{"formula": "HfZr3TiN5", "sg": "Imm2", "xc": "DFT-PBEsol", "mean separation ⟨d⟩ between titanium and its 6 closest neighbors [Å]": 2.202}